KCeCdCl6 (P-31c, No. 163) | r2SCAN+U | electrons per atom (filled shells, K 3p) 6.0 | band centre from the valence band top (filled shells, K 3p) -12.97 eV | electrons per atom (filled shells, Ce 5d) 1.5 | electrons per atom (filled shells, Ce 4f) 1.2 | band centre from the valence band top (filled shells, Ce 4f) -0.22 eV | electrons per atom (filled shells, Cd 4d) 10
La3Pt4In2Ge2 (P-3m1, No. 164) | r2SCAN | electrons per atom (filled shells, In 5s) 1.2 | band centre from the Fermi level (filled shells, In 5s) -5.57 eV | electrons per atom (filled shells, In 5p) 1.9 | band centre from the Fermi level (filled shells, In 5p) -3.24 eV | electrons per atom (filled shells, Ge 4s) 1.4 | band centre from the Fermi level (filled shells, Ge 4s) -8.56 eV